[GGA-PBE] La2Si3O9 (P63/m): harmonic mean of the directional hole effective masses = 2.622 m₀
[EAM (force field)] tetragonal Fe2Au3Ni3 (#115): volume per atom = 13.4 A^3/atom
[PET-OMat-S (machine-learned potential)] rhombohedral Mg4Cd4S5Se3 (#160) (remark: without LO-TO splitting): highest-frequency Γ mode without LO–TO splitting = 363 1/cm
[SevenNet-0 (machine-learned potential)] Cs2Se (Pnma), started as Pnma: E_form = -1.07 eV atom⁻¹
[AM05] hexagonal TiGe (#194): E_form = -0.45 eV atom⁻¹
[MACE-MPA-0 (machine-learned potential)] tetragonal Zn4ZrBi2As2 (#123): c44 = 11.33 GPa
[r²SCAN] D019 MoIr3: calculated band gap Eg = 0.00 eV
[GGA-PBEsol] hexagonal Y2InGaO6 (#187), biaxial ε∥ = +2%, (0001) plane: harmonic mean of the directional hole effective masses = 1.072 m₀, energy relative to the unstrained structure = 6.498 meV atom⁻¹, mean biaxial stress (tension positive) = 3.954 GPa